{"formula": "hexagonal lanthana", "sg": "P-3m1", "case": "F dopant on an O site (F_O), O site in a shell of 6 La, mean radius 2.73 Å, charge states 0 and -1 with net moments of 1 μB and 0 μB respectively, the -1 state being metastable", "xc": "HISS + one-dimensional multiphonon theory with HSE06 coupling", "remark": "such values missed their lab check badly, and real capture can be far faster", "direct non-radiative multiphonon capture cross-section for electrons at room temperature, defect initially in charge state 0 [cm²]": 1.1e-15}
{"formula": "monoclinic ZrO2", "sg": "P21/c", "case": "interstitial Zr, net spin 1 μB at charge +3 and 0 μB at charge +2", "xc": "HSE06 + one-dimensional multiphonon theory", "remark": "other routes probably dominate; such values missed their lab check badly, and real capture can be far faster", "direct non-radiative multiphonon capture cross-section for electrons at room temperature, defect initially in charge state +3 [cm²]": 5.1e-16, "direct non-radiative multiphonon capture cross-section for electrons at 150 K, defect initially in charge state +3 [cm²]": 4.6e-16, "direct non-radiative multiphonon capture cross-section for electrons at 450 K, defect initially in charge state +3 [cm²]": 8.4e-16, "electron capture coefficient C_n at room temperature by direct multiphonon capture, initial charge state +3 [cm³/s]": 3.4e-09, "E_a of the electron capture cross section around 300 K, defect initially in charge state +3 [eV]": 0.02}
{"formula": "wurtzite beryllium oxide", "case": "vacancy on the O sublattice (V_O), total spin moment of 0 μB in the -2 charge state and 1 μB in the -3 charge state", "xc": "HSE06 + one-dimensional multiphonon theory", "remark": "a lower electronic state was found; one charge is never the lowest (negative U); one vibration describes it poorly; the repulsion is overstated; such values missed their lab check badly, and real capture can be far faster", "direct non-radiative multiphonon capture cross-section for electrons at room temperature, defect initially in charge state -2 [cm²]": 5.4e-23, "direct non-radiative multiphonon capture cross-section for electrons at 450 K, defect initially in charge state -2 [cm²]": 7.4e-22, "electron capture coefficient C_n at room temperature by direct multiphonon capture, initial charge state -2 [cm³/s]": 8.4e-16, "E_a of the electron capture cross section around 300 K, defect initially in charge state -2 [eV]": 0.17}
{"formula": "monoclinic gallium(III) oxide", "case": "S–vacancy defect pair (S_O–V_O), at O sites with 3 Ga neighbors (average 1.91 Å) and 3 Ga neighbors (average 1.91 Å), spin moment 1 μB in the +1 charge state and 0 μB in the 0 charge state, with the 0 charge state in a metastable structure", "xc": "HISS + one-dimensional multiphonon theory with HSE06 coupling", "remark": "one charge is never the lowest (negative U); one vibration describes it poorly; near or past the s-wave limit, so it only shows fast capture; such values missed their lab check badly, and real capture can be far faster", "direct non-radiative multiphonon capture cross-section for electrons at room temperature, defect initially in charge state +1 [cm²]": 2.6e-12}
{"formula": "anatase (titanium dioxide)", "case": "Ni dopant on a Ti site (Ni_Ti), total spin moment of 1 μB in the +1 charge state and 0 μB in the 0 charge state", "xc": "r²SCAN + one-dimensional multiphonon theory with HSE06 coupling", "remark": "the same atoms are lower as another defect; the host also self-traps holes; from an extrapolated curve; such values missed their lab check badly, and real capture can be far faster", "hole-capture cross section of the 0 charge state at room temperature, direct multiphonon process [cm²]": 2.4e-17}
{"formula": "tetragonal STO", "case": "Co dopant on a Ti site (Co_Ti), net magnetization 1 μB (q = 0), 2 μB (q = -1), metastable geometry for q = -1", "xc": "HSE06 + one-dimensional multiphonon theory", "remark": "the spin is unsure; a lower electronic state was found; depends on the cell's size; may include a distortion of the host itself; depends on where the coupling is taken; such values missed their lab check badly, and real capture can be far faster", "direct non-radiative multiphonon capture cross-section for electrons at room temperature, defect initially in charge state 0 [cm²]": 4e-18, "direct non-radiative multiphonon capture cross-section for electrons at 150 K, defect initially in charge state 0 [cm²]": 2.2e-18, "direct non-radiative multiphonon capture cross-section for electrons at 450 K, defect initially in charge state 0 [cm²]": 8.6e-18, "electron capture coefficient C_n at room temperature by direct multiphonon capture, initial charge state 0 [cm³/s]": 4.5e-11, "E_a of the electron capture cross section around 300 K, defect initially in charge state 0 [eV]": 0.04}
{"formula": "rocksalt magnesium oxide", "case": "vacancy on the Mg sublattice (V_Mg), total spin moment of 1 μB in the -1 charge state and 0 μB in the -2 charge state", "xc": "HISS + one-dimensional multiphonon theory with HSE06 coupling", "remark": "the carrier changes its orbital on the way; from an extrapolated curve; near or past the s-wave limit, so it only shows fast capture; such values missed their lab check badly, and real capture can be far faster", "hole-capture cross section of the -2 charge state at room temperature, direct multiphonon process [cm²]": 7.3e-13}
{"formula": "sphalerite zinc selenide", "case": "P dopant on a Se site (P_Se), total spin moment of 0 μB in the +1 charge state and 1 μB in the 0 charge state", "xc": "r²SCAN + one-dimensional multiphonon theory with HSE06 coupling", "remark": "one vibration describes it poorly; one charge would lose its carrier to a band; other routes probably dominate; such values missed their lab check badly, and real capture can be far faster", "direct non-radiative multiphonon capture cross-section for electrons at room temperature, defect initially in charge state +1 [cm²]": 7.2e-18}
{"formula": "cubic yttria", "sg": "Ia-3", "case": "Bi dopant on an Y site (Bi_Y), Y site in a shell of 6 O, mean radius 2.28 Å, charge states -1 and -2 with net moments of 1 μB and 0 μB respectively, the -1 state being metastable", "xc": "HSE06 + one-dimensional multiphonon theory", "remark": "one charge is never the lowest (negative U); other routes probably dominate; such values missed their lab check badly, and real capture can be far faster", "direct non-radiative multiphonon capture cross-section for electrons at room temperature, defect initially in charge state -1 [cm²]": 9e-18, "direct non-radiative multiphonon capture cross-section for electrons at 150 K, defect initially in charge state -1 [cm²]": 3.2e-18, "direct non-radiative multiphonon capture cross-section for electrons at 450 K, defect initially in charge state -1 [cm²]": 1.3e-17, "electron capture coefficient C_n at room temperature by direct multiphonon capture, initial charge state -1 [cm³/s]": 1.5e-10, "E_a of the electron capture cross section around 300 K, defect initially in charge state -1 [eV]": 0.03}
{"formula": "monoclinic HfO2", "sg": "P21/c", "case": "vacancy of Hf next to a vacancy of O, on the O site with 3 Hf neighbours at a mean 2.08 Å, net spin 0 μB at charge -2 and 1 μB at charge -3, in a metastable form at charge -2", "xc": "HISS + one-dimensional multiphonon theory with HSE06 coupling", "remark": "such values missed their lab check badly, and real capture can be far faster", "direct non-radiative multiphonon capture cross-section for electrons at room temperature, defect initially in charge state -2 [cm²]": 5.4e-19}
{"formula": "α-quartz silica", "case": "Mg–Li defect pair (Mg_Si–Li_i), total spin moment of 1 μB in the 0 charge state and 0 μB in the -1 charge state", "xc": "r²SCAN + one-dimensional multiphonon theory with HSE06 coupling", "remark": "the carrier changes its orbital on the way; from an extrapolated curve; other routes probably dominate; near or past the s-wave limit, so it only shows fast capture; such values missed their lab check badly, and real capture can be far faster", "hole-capture cross section of the -1 charge state at room temperature, direct multiphonon process [cm²]": 3.9e-14}
{"formula": "InGaZnO4", "sg": "P2/m", "case": "Al on Zn's site next to interstitial O, with its cations ordered, net spin 1 μB at charge 0 and 0 μB at charge -1", "xc": "DD-r²SCAN + one-dimensional multiphonon theory with HSE06 coupling", "remark": "one charge is never the lowest (negative U); depends on where the coupling is taken; such values missed their lab check badly, and real capture can be far faster", "direct non-radiative multiphonon capture cross-section for electrons at room temperature, defect initially in charge state 0 [cm²]": 3.4e-16}
{"formula": "cubic boron nitride", "case": "B-on-N antisite (B_N), total spin moment of 2 μB in the 0 charge state and 1 μB in the -1 charge state", "xc": "HISS + one-dimensional multiphonon theory with HSE06 coupling", "remark": "the spin is unsure; from an extrapolated curve; other routes probably dominate; such values missed their lab check badly, and real capture can be far faster", "hole-capture cross section of the -1 charge state at room temperature, direct multiphonon process [cm²]": 2.5e-19}
{"formula": "4H-silicon carbide", "case": "Al–Al defect pair (Al_Si–Al_Si), hexagonal–hexagonal Si site pair, spin magnetic moment per defect of 1 μB at charge -1 and 0 μB at charge -2", "xc": "HISS + one-dimensional multiphonon theory with HSE06 coupling", "remark": "the pair isn't bound at some charges; from an extrapolated curve; near or past the s-wave limit, so it only shows fast capture; such values missed their lab check badly, and real capture can be far faster", "hole-capture cross section of the -2 charge state at room temperature, direct multiphonon process [cm²]": 2.6e-14}
{"formula": "HfSiO4", "sg": "I41/amd", "case": "Ni on Hf's site, net spin 3 μB at charge -1 and 2 μB at charge -2", "xc": "r²SCAN + one-dimensional multiphonon theory with HSE06 coupling", "remark": "a real capture probably passes through an excited state; from an extrapolated curve; other routes probably dominate; such values missed their lab check badly, and real capture can be far faster", "hole-capture cross section of the -2 charge state at room temperature, direct multiphonon process [cm²]": 8.2e-19}
{"formula": "wurtzite GaN", "sg": "P63mc", "case": "B on Ga's site next to a vacancy of N, net spin 0 μB at charge +3 and 1 μB at charge +2", "xc": "HSE06 + one-dimensional multiphonon theory", "remark": "one charge is never the lowest (negative U); the repulsion is overstated; such values missed their lab check badly, and real capture can be far faster", "hole-capture cross section of the +2 charge state at room temperature, direct multiphonon process [cm²]": 5.8e-20, "hole-capture cross section of the +2 charge state at 150 K, direct multiphonon process [cm²]": 3.9e-21, "hole-capture cross section of the +2 charge state at 450 K, direct multiphonon process [cm²]": 1.9e-19, "direct multiphonon hole capture coefficient at room temperature for the defect in charge state +2 [cm³/s]": 5.8e-13, "local Arrhenius activation energy of the cross-section for capturing a hole at charge +2, near 300 K [eV]": 0.08}
{"formula": "w-aluminum nitride", "case": "Zn–H defect pair (Zn_Al–H_i), total spin moment of 1 μB in the -1 charge state and 0 μB in the -2 charge state", "xc": "r²SCAN + one-dimensional multiphonon theory with HSE06 coupling", "remark": "one charge is never the lowest (negative U); the pair isn't bound at some charges; such values missed their lab check badly, and real capture can be far faster", "direct non-radiative multiphonon capture cross-section for electrons at room temperature, defect initially in charge state -1 [cm²]": 2e-18}
{"formula": "α-Al2O3", "sg": "R-3c", "case": "C on Al's site next to a vacancy of O, net spin 0 μB at charge +1 and 1 μB at charge 0, in a metastable form at charge 0", "xc": "r²SCAN + one-dimensional multiphonon theory with HSE06 coupling", "remark": "one charge is never the lowest (negative U); from an extrapolated curve; other routes probably dominate; depends on where the coupling is taken; such values missed their lab check badly, and real capture can be far faster", "direct non-radiative multiphonon capture cross-section for electrons at room temperature, defect initially in charge state +1 [cm²]": 2.5e-18}
{"formula": "zinc-blende SiGe", "sg": "F-43m", "case": "interstitial H next to interstitial O, an ordered alloy, net spin 1 μB at charge 0 and 0 μB at charge -1", "xc": "HSE06 + one-dimensional multiphonon theory", "remark": "one charge is never the lowest (negative U); the carrier changes its orbital on the way; from an extrapolated curve; near or past the s-wave limit, so it only shows fast capture; such values missed their lab check badly, and real capture can be far faster", "hole-capture cross section of the -1 charge state at room temperature, direct multiphonon process [cm²]": 2.5e-13, "hole-capture cross section of the -1 charge state at 150 K, direct multiphonon process [cm²]": 4.6e-13, "hole-capture cross section of the -1 charge state at 450 K, direct multiphonon process [cm²]": 1.6e-13, "direct multiphonon hole capture coefficient at room temperature for the defect in charge state -1 [cm³/s]": 4.2e-06, "local Arrhenius activation energy of the cross-section for capturing a hole at charge -1, near 300 K [eV]": -0.03}
{"formula": "beta-Si3N4", "sg": "P63/m", "case": "vacancy of N next to interstitial H, on the N site with 3 Si neighbours at a mean 1.73 Å, net spin 1 μB at charge +1 and 0 μB at charge 0, in a metastable form at charge 0", "xc": "DD-r²SCAN + one-dimensional multiphonon theory with HSE06 coupling", "remark": "one charge is never the lowest (negative U); a lower electronic state was found; such values missed their lab check badly, and real capture can be far faster", "hole-capture cross section of the 0 charge state at room temperature, direct multiphonon process [cm²]": 2.9e-19}
{"formula": "bixbyite In2O3", "sg": "Ia-3", "case": "Re on In's site, on the In site with 6 O neighbours at a mean 2.19 Å, net spin 0 μB at charge +4 and 1 μB at charge +3", "xc": "r²SCAN + one-dimensional multiphonon theory with HSE06 coupling", "remark": "from an extrapolated curve; other routes probably dominate; depends on where the coupling is taken; such values missed their lab check badly, and real capture can be far faster", "direct non-radiative multiphonon capture cross-section for electrons at room temperature, defect initially in charge state +4 [cm²]": 5.7e-18}
{"formula": "wurtzite zinc oxide", "case": "C dopant on an O site (C_O), net magnetization 1 μB (q = +3), 0 μB (q = +2), metastable geometry for q = +3", "xc": "HISS + one-dimensional multiphonon theory with HSE06 coupling", "remark": "one charge is never the lowest (negative U); such values missed their lab check badly, and real capture can be far faster", "direct non-radiative multiphonon capture cross-section for electrons at room temperature, defect initially in charge state +3 [cm²]": 2.3e-14}
{"formula": "silicon-I", "case": "Ge–N defect pair (Ge_Si–N_i), net magnetization 1 μB (q = 0), 0 μB (q = -1), metastable geometry for q = -1", "xc": "DD-r²SCAN + one-dimensional multiphonon theory with HSE06 coupling", "remark": "such values missed their lab check badly, and real capture can be far faster", "direct non-radiative multiphonon capture cross-section for electrons at room temperature, defect initially in charge state 0 [cm²]": 4.7e-14}
{"formula": "rutile tin dioxide", "sg": "P42/mnm", "case": "vacancy on the Sn sublattice (V_Sn), net magnetization 1 μB (q = -1), 2 μB (q = -2), metastable geometry for q = -1", "xc": "HSE06 + one-dimensional multiphonon theory", "remark": "may be a broken-symmetry spin state; one charge is never the lowest (negative U); the carrier changes its orbital on the way; from an extrapolated curve; other routes probably dominate; such values missed their lab check badly, and real capture can be far faster", "hole-capture cross section of the -2 charge state at room temperature, direct multiphonon process [cm²]": 4.1e-16, "hole-capture cross section of the -2 charge state at 150 K, direct multiphonon process [cm²]": 4.6e-16, "hole-capture cross section of the -2 charge state at 450 K, direct multiphonon process [cm²]": 4.7e-16, "direct multiphonon hole capture coefficient at room temperature for the defect in charge state -2 [cm³/s]": 4.1e-09, "local Arrhenius activation energy of the cross-section for capturing a hole at charge -2, near 300 K [eV]": 0.01}